{"formula": "a bilayer of H-WSTe (S-W-Te from the bottom) midway between AbA BaB and AbA CbC stacking", "case": "sites lettered from the bottom, anions in capitals", "xc": "HSE06-D3(BJ) on r2SCAN+rVV10 geometries", "remark": "not checked against measurements; sensitive to the layer spacing, which this method didn't relax", "relative stacking energy (AbA BaB set to zero) [meV per unit cell]": 46.76}
{"formula": "a bilayer of H-MoSeTe (Se-Mo-Te from the bottom) with its upper layer shifted 5/6 of the cell's long diagonal from AbA AcA stacking", "case": "sites lettered from the bottom, anions in capitals, AbA BaB is at 1/3", "xc": "r2SCAN+rVV10", "remark": "not checked against measurements", "relative stacking energy (AbA BaB set to zero) [meV per unit cell]": 58.06, "interlayer separation measured between the facing planes of atoms [Å]": 3.775, "electrostatic potential jump from the vacuum below to the vacuum above [mV]": 1438.5}